KMoF6 (space group Immm) / r2SCAN + SOC / spin magnetisation 0.06 T
Ca1 In1 Li2 (space group Fm-3m, No. 225) / r2SCAN / g(E_F) 0.65 per eV per atom
Pt3 Rh1 W1 (space group C2/c, No. 15) / r2SCAN / N(E_F) with SOC 0.86 per eV per atom / cohesive energy per atom with spin-orbit coupling (SOC) 5.89 eV atom⁻¹
Al6 Au2 Ca2 Si3 (space group I4mm, No. 107) / r2SCAN / heat of formation -0.43 eV atom⁻¹
Ag2ScAsSe4 (space group Imma) / r2SCAN / occupation n_4p per Se atom 4.7 / band center ε_4p − E_VBM of occupied Se states -3.26 eV
F6 Li1 Mn1 V1 (space group P321, No. 150) / r2SCAN+U / mean atomic spin moment of manganese including its induced spin density 5 μB / mean atomic spin moment of vanadium including its induced spin density 2 μB
Ge1 V5 (space group Cmmm, No. 65) / r2SCAN / log-log slope of magnetic moment versus volume 15.9 / inverse volume compressibility 170 GPa
BaCaGa2 (space group Cmcm) / r2SCAN / volume 34.7 Å^3/atom